First-principles data

Compound & Space group & Method & Result \\
\hline
Rb6AlSb3 & P21/m & r²SCAN+rVV10 & mean atoms-in-molecules (AIM) charge on Rb 0.71 e; mean atoms-in-molecules (AIM) charge on Al 1.45 e; mean atoms-in-molecules (AIM) charge on Sb -1.90 e \\
AgPuH2Cl8 & P-1 & r²SCAN+rVV10 & mean atoms-in-molecules (AIM) charge on Ag 0.81 e; mean atoms-in-molecules (AIM) charge on Pu 2.23 e; mean atoms-in-molecules (AIM) charge on H 0.36 e; mean atoms-in-molecules (AIM) charge on Cl -0.47 e \\